Calculated properties

Crystal  Symmetry  System  Theory  Remark  Result
MgPd$_{2}$Cu  Fm$\bar{3}$m  -  DFT (LDA)  -  density of states within about 0.2 eV of the Fermi energy 0.181 states/eV per atom; ⟨v$_{F}$⟩ 9.525 10⁵ m/s
MgIn2P2  P63/mmc  (10-10) surface, 10.2 Å film  DFT-HSE06  -  density of states within about 0.2 eV of the Fermi energy 0.502 states/eV per atom
Ru$_{2}$O$_{5}$  C2/m  (100) surface plane, 7.7 Å thick film  BEEF-vdW  -  density of states within about 0.2 eV of the Fermi energy 0.624 states/eV per atom
YZr$_{5}$N$_{6}$  C2/m  (010) surface plane, 14.6 Å thick film  r²SCAN+SOC  -  density of states within about 0.2 eV of the Fermi energy 0.319 states/eV per atom
TiMoSi  Pnma  (001) surface plane, 4.0 Å thick film  vdW-DF2  -  density of states within about 0.2 eV of the Fermi energy 0.859 states/eV per atom
MoCoGe  Pnma  (001) surface plane, 3.5 Å thick film  DFT-HSE06  doubtful  density of states within about 0.2 eV of the Fermi energy 0.354 states/eV per atom
VCr2  Cmcm  -  DFT (LDA)  -  density of states within about 0.2 eV of the Fermi energy 0.535 states/eV per atom
Ti2NbMo3  Amm2  (010) surface, 6.5 Å film  DFT (LDA)  -  density of states within about 0.2 eV of the Fermi energy 1.405 states/eV per atom